Compound & Symmetry & System & Theory & Remark & Result \\
\hline
low quartz (SiO$_2$) & - & S–Sn defect pair (S$_{O}$–Sn$_{Si}$), net spin moment: 1 μB for charge +3, 0 μB for charge +2, metastable defect configuration for charge +2 & r²SCAN & it has rearranged away from the named sites; one charge is never the lowest (negative U); an unsure charge correction; such barriers missed their lab check, and real ones can be far lower & classical activation energy for hole capture at charge +2, from the CC diagram 0.07 eV; Marcus barrier height for hole trapping at the defect with charge +2 0.07 eV \\
monoclinic ZrO$_2$ & - & N in an interstitial position, net spin moment: 1 μB for charge +4, 0 μB for charge +3, metastable defect configuration for charge +3 & DD-r2SCAN & one charge is never the lowest (negative U); such barriers missed their lab check, and real ones can be far lower & classical e⁻ capture barrier (CCD curve crossing, q$_{initial}$ = +4) 1.70 eV; Marcus-theory energy barrier to electron capture, initial charge +4 1.30 eV \\
AlN & - & As incorporated on the Al sublattice, spin state with total moment 0 μB for defect charge 0 and 1 μB for defect charge -1 & HISS & one charge is never the lowest (negative U); the carrier changes its orbital on the way; from an extrapolated curve; such barriers missed their lab check, and real ones can be far lower & classical e⁻ capture barrier (CCD curve crossing, q$_{initial}$ = 0) 0.02 eV \\
zinc-blende GaAs & F-43m & Cl on As's site, net spin 0 μB at charge +2 and 1 μB at charge +1 & HISS & one charge is never the lowest (negative U); such barriers missed their lab check, and real ones can be far lower & classical e⁻ capture barrier (CCD curve crossing, q$_{initial}$ = +2) 0.05 eV; classical activation energy for hole capture at charge +1, from the CC diagram 0.40 eV \\
4H-SiC & - & Si–H defect pair (Si$_{C}$–H$_{i}$), quasi-cubic (k) C site, total magnetic moment 0 μB for q = +1 and 1 μB for q = 0, metastable configuration for q = 0 & HISS & one charge is never the lowest (negative U); from an extrapolated curve; such barriers missed their lab check, and real ones can be far lower & classical e⁻ capture barrier (CCD curve crossing, q$_{initial}$ = +1) 0.04 eV \\
monoclinic Ga$_2$O$_3$ & - & P incorporated on the O sublattice, 3-fold Ga-coordinated O site, mean distance 1.87 Å, total magnetic moment 1 μB for q = +2 and 0 μB for q = +1, metastable configuration for q = +2 & DD-r2SCAN & one charge is never the lowest (negative U); the host also self-traps holes; from an extrapolated curve; such barriers missed their lab check, and real ones can be far lower & classical activation energy for hole capture at charge +1, from the CC diagram 0.11 eV \\
GaP & - & P antisite on the Ga site, spin state with total moment 0 μB for defect charge 0 and 1 μB for defect charge -1 & DD-r2SCAN & from an extrapolated curve; such barriers missed their lab check, and real ones can be far lower & classical e⁻ capture barrier (CCD curve crossing, q$_{initial}$ = 0) 0.02 eV \\
GaN & - & Li–O defect pair (Li$_{Ga}$–O$_{N}$), spin state with total moment 1 μB for defect charge 0 and 0 μB for defect charge -1 & r²SCAN & such barriers missed their lab check, and real ones can be far lower & classical e⁻ capture barrier (CCD curve crossing, q$_{initial}$ = 0) 0.71 eV \\
MgO & - & Au incorporated on the Mg sublattice, spin state with total moment 2 μB for defect charge +1 and 1 μB for defect charge 0 & HISS & the spin is unsure; the carrier changes its orbital on the way; from an extrapolated curve; such barriers missed their lab check, and real ones can be far lower & classical e⁻ capture barrier (CCD curve crossing, q$_{initial}$ = +1) 2.13 eV \\
β-Si$_3$N$_4$ & - & O–vacancy defect pair (O$_{N}$–Vac$_{N}$), N sites: CN = 3 to Si, d$_{avg}$ = 1.73 Å, and CN = 3 to Si, d$_{avg}$ = 1.74 Å, M = 0 μB (q = +2), 1 μB (q = +1), metastable at q = +1 & HISS & one charge is never the lowest (negative U); the pair isn't bound at some charges; from an extrapolated curve; such barriers missed their lab check, and real ones can be far lower & classical e⁻ capture barrier (CCD curve crossing, q$_{initial}$ = +2) 1.26 eV \\
sinoite (Si$_2$N$_2$O) & - & F incorporated on the O sublattice, net spin moment: 1 μB for charge 0, 0 μB for charge -1, metastable defect configuration for charge 0 & HISS & one charge is never the lowest (negative U); it has rearranged away from the named sites; one vibration describes it poorly; from an extrapolated curve; such barriers missed their lab check, and real ones can be far lower & classical activation energy for hole capture at charge -1, from the CC diagram 0.47 eV \\
rhombohedral LaAlO$_3$ & R-3c & vanadium incorporated on the Al sublattice, spin state with total moment 0 μB for defect charge +2 and 1 μB for defect charge +1 & r²SCAN & from an extrapolated curve; such barriers missed their lab check, and real ones can be far lower & classical e⁻ capture barrier (CCD curve crossing, q$_{initial}$ = +2) 1.47 eV \\
alpha-Al$_2$O$_3$ & - & Tc incorporated on the Al sublattice, spin state with total moment 1 μB for defect charge -1 and 0 μB for defect charge -2 & r²SCAN & a lower electronic state was found; such barriers missed their lab check, and real ones can be far lower & classical e⁻ capture barrier (CCD curve crossing, q$_{initial}$ = -1) 0.00 eV; Marcus-theory energy barrier to electron capture, initial charge -1 0.00 eV \\
bixbyite In2O3 & Ia-3 & Co on In's site, on the In site with 6 O neighbours at a mean 2.18 Å, net spin 1 μB at charge +1 and 2 μB at charge 0, in a metastable form at charge 0 & HISS & a lower electronic state was found; the host also self-traps holes; such barriers missed their lab check, and real ones can be far lower & classical activation energy for hole capture at charge 0, from the CC diagram 0.02 eV; Marcus barrier height for hole trapping at the defect with charge 0 0.01 eV \\
HfZrO4 & Pc & Sb on Hf's site, net spin 0 μB at charge +1 and 1 μB at charge 0 & HISS & one charge is never the lowest (negative U); from an extrapolated curve; such barriers missed their lab check, and real ones can be far lower & classical e⁻ capture barrier (CCD curve crossing, q$_{initial}$ = +1) 0.03 eV \\
cuprite Cu$_2$O & - & Mg incorporated on the Cu sublattice, spin state with total moment 0 μB for defect charge +1 and 1 μB for defect charge 0 & DD-r2SCAN & it has rearranged away from the named sites; from an extrapolated curve; such barriers missed their lab check, and real ones can be far lower & classical e⁻ capture barrier (CCD curve crossing, q$_{initial}$ = +1) 0.78 eV \\
ZnO & - & Pb incorporated on the Zn sublattice, spin state with total moment 1 μB for defect charge +1 and 0 μB for defect charge 0 & DD-r2SCAN & such barriers missed their lab check, and real ones can be far lower & classical e⁻ capture barrier (CCD curve crossing, q$_{initial}$ = +1) 0.20 eV; Marcus-theory energy barrier to electron capture, initial charge +1 0.14 eV; classical activation energy for hole capture at charge 0, from the CC diagram 0.40 eV; Marcus barrier height for hole trapping at the defect with charge 0 0.37 eV \\
cubic diamond (C) & - & Si-vacancy complex (Si$_{C}$–Vac$_{C}$), spin state with total moment 1 μB for defect charge +1 and 2 μB for defect charge 0 & r²SCAN & one charge would lose its carrier to a band; such barriers missed their lab check, and real ones can be far lower & classical activation energy for hole capture at charge 0, from the CC diagram 0.03 eV \\
InGaZnO$_4$ & P2/m & Si–vacancy defect pair (Si$_{Ga}$–Vac$_{In}$), ordered-cation cell, In site, coordination number 6 (O), d$_{avg}$ = 2.19 Å, M = 2 μB (q = 0), M = 1 μB (q = -1) & HISS & one charge is never the lowest (negative U); the same atoms are lower as another defect; from an extrapolated curve; such barriers missed their lab check, and real ones can be far lower & classical e⁻ capture barrier (CCD curve crossing, q$_{initial}$ = 0) 0.21 eV; classical activation energy for hole capture at charge -1, from the CC diagram 0.03 eV \\
cubic Y$_2$O$_3$ & - & Zn incorporated on the Y sublattice, yttrium site having 6 oxygen neighbours, mean distance 2.28 Å, excess of spin-up over spin-down worth 2 μB at charge +1 and 1 μB at charge 0 & DD-r2SCAN & the same atoms are lower as another defect; the host also self-traps holes; from an extrapolated curve; such barriers missed their lab check, and real ones can be far lower & classical activation energy for hole capture at charge 0, from the CC diagram 0.04 eV \\
hexagonal La$_2$O$_3$ & - & Co incorporated on the La sublattice, spin state with total moment 2 μB for defect charge -2 and 1 μB for defect charge -3 & HISS & it has rearranged away from the named sites; a lower electronic state was found; a real capture probably passes through an excited state; such barriers missed their lab check, and real ones can be far lower & classical e⁻ capture barrier (CCD curve crossing, q$_{initial}$ = -2) 0.17 eV; Marcus-theory energy barrier to electron capture, initial charge -2 0.17 eV \\
rutile SnO$_2$ & P4$_2$/mnm & vanadium incorporated on the Sn sublattice, spin state with total moment 0 μB for defect charge +1 and 1 μB for defect charge 0 & r²SCAN & such barriers missed their lab check, and real ones can be far lower & classical e⁻ capture barrier (CCD curve crossing, q$_{initial}$ = +1) 0.02 eV; Marcus-theory energy barrier to electron capture, initial charge +1 0.02 eV; classical activation energy for hole capture at charge 0, from the CC diagram 0.00 eV; Marcus barrier height for hole trapping at the defect with charge 0 0.00 eV \\
baddeleyite-type HfO$_2$ & - & hafnium–oxygen divacancy (Vac$_{Hf}$–Vac$_{O}$), oxygen site having 3 hafnium neighbours, mean distance 2.08 Å, excess of spin-up over spin-down worth 2 μB at charge +2 and 1 μB at charge +1 & r²SCAN & one charge would lose its carrier to a band; the host also self-traps holes; from an extrapolated curve; such barriers missed their lab check, and real ones can be far lower & classical activation energy for hole capture at charge +1, from the CC diagram 0.27 eV; Marcus barrier height for hole trapping at the defect with charge +1 0.28 eV \\
zinc-blende ZnSe & F-43m & vacancy of Zn, net spin 1 μB at charge +1 and 0 μB at charge 0 & DD-r2SCAN & the same atoms are lower as another defect; from an extrapolated curve; such barriers missed their lab check, and real ones can be far lower & classical activation energy for hole capture at charge 0, from the CC diagram 0.00 eV; Marcus barrier height for hole trapping at the defect with charge 0 0.01 eV \\